First-principles data

We ran r2SCAN on a (100) film of Ni2BaSi (thickness: approx. 10 Å) and found that its WF is 2.62 eV.

We ran HSE06 on a (10-11) slab of Sn4CuCo2 (R-3m, no. 166) (10.5 Å thick) and found that its WF is 4.37 eV.

We ran r2SCAN on a (0001) slab of CoRu3 (P6_3/mmc, no. 194) (6.2 Å thick) and found that its WF is 5.10 eV.

When a (100) slab of ZnPt5Mn2 (Pbam, no. 55) (10.9 Å thick) is calculated with r2SCAN, the WF is 4.58 eV.

We ran LDA on a (010) slab of WTi2ZrN2 (Amm2, no. 38) (13.8 Å thick) and found that its WF is 3.12 eV.

We ran HSE06+D3(BJ) on a sheet of Pt2VS4Te2 (C2/m, no. 12) (2L) (remark: doubtful: the cells may differ in a second way, such as a distortion that only some of them made, so their differences needn't come from the stated change) and found that its WF is 5.08 eV.

We ran N12 on a sheet of SnPbSe2 (R3m, no. 160) (3L) (remark: doubtful) and found that its WF is 5.12 eV.

We ran PBEsol on the (110) surface of Ta8Nb3 (C2/m) (4.4 Å film) and found that its WF is 4.18 eV.

When a (110) slab of CoMoVTi (P4mm, no. 99) (10.6 Å thick) is calculated with r2SCAN, the WF is 4.40 eV.

We ran r2SCAN+rVV10 on a (110) slab of CoRuHfSc (F-43m, no. 216) (6.7 Å thick) and found that its WF is 4.33 eV.

We ran r2SCAN on a (110) slab of Al3Rh7 (C2/m, no. 12) (7.8 Å thick) and found that its WF is 4.69 eV.

When a (100) slab of Bi2Pd4Sr (P4_2/mnm, no. 136) (12.3 Å thick) is calculated with optB88-vdW, the WF is 3.41 eV.

When a (010) slab of AuPdCs2O4 (Amm2, no. 38) (7.8 Å thick) is calculated with HSE06, the WF is 4.36 eV.

We ran PBEsol+SOC on a (001) slab of CoMo5Ta6 (Immm, no. 71) (6.7 Å thick) and found that its WF is 4.87 eV.

We ran HISS on a (100) film of WTa4 (slab thickness ca. 7 Å, Miller indices {210} in the underlying cubic lattice, V substitution at the outermost Ta positions) and found that its WF is 4.13 eV.

When the (10-10) surface of BaRh2In (R-3m) (6.7 Å film) is calculated with r2SCAN+SOC, the WF is 3.22 eV.

We ran r2SCAN on the (11-20) surface of Ba2AuSi (R3m) (6.7 Å film) and found that its WF is 2.40 eV.

We ran PBEsol on a (100) film of In3Zn2 (thickness ~11 Å, Al replacing the outermost In atoms) and found that its WF is 4.34 eV.

We ran BEEF-vdW on a (010) slab of Sn5In (Cmmm, no. 65) (21.6 Å thick) and found that its WF is 4.31 eV.

We ran LDA on the (11-20) surface of ZrCuGa (P-6m2) (4.1 Å film) and found that its WF is 4.30 eV.

When a (110) slab of Ag2Pd5 (C2/c, no. 15) (9.0 Å thick) is calculated with r2SCAN, the WF is 4.67 eV.

When the (100) surface of Hf3CSb (Cmcm) (3.5 Å film) is calculated with rev-vdW-DF2, the WF is 3.54 eV.

We ran r2SCAN on the (010) surface of Y2IrNi (Amm2) (3.9 Å film) and found that its WF is 2.87 eV.

We ran HSE06 on a (100) slab of Cu2LuSi2 (I4/mmm, no. 139) (7.7 Å thick) and found that its WF is 4.30 eV.

When a sheet of Zr4Se3Te5 (Pm, no. 6) (1 ML) is calculated with r2SCAN+D3(BJ), the WF is 4.94 eV.

When a (110) slab of Zn2PtCo (Fm-3m, no. 225) (4.2 Å thick) is calculated with PBEsol, the WF is 4.59 eV.

When the (100) surface of ScHfCu (P4/nmm) (4.7 Å film) is calculated with PBEsol, the WF is 3.62 eV.

When a (010) slab of PtRuO4 (P2_1/c, no. 14) (4.5 Å thick) is calculated with TM, the WF is 6.12 eV.

When a (11-20) slab of MgGeSb2 (P3m1, no. 156) (6.6 Å thick) is calculated with PBEsol, the WF is 4.87 eV.

We ran mBEEF on a (110) slab of Al2Ru3Ta (P4/mmm, no. 123) (4.3 Å thick) and found that its WF is 4.76 eV.

When a (100) film of Ga3PtBa (thickness ~11 Å, In replacing the outermost Ga atoms) is calculated with HSE06, the WF is 3.57 eV.

When Lu_Ca in a sheet of CaFAt (1 out of 8) is calculated with GAM, the WF is 2.46 eV.